- Hf₈Ga₂SiGe [P422]: DFT (LDA) (remark: doubtful: it includes the strain energy of another functional's geometry) ΔH_mix relative to Hf₄GaSi (I422) and Hf₄GaGe (I422) -1.446 meV/atom